Simulation summary

We ran r²SCAN on Bi1 In1 S2 in P21/m and found that its density is 5.96 g/cm³, its energy above competing phases is 19 meV/atom and its cohesive energy is 3.19 eV/atom.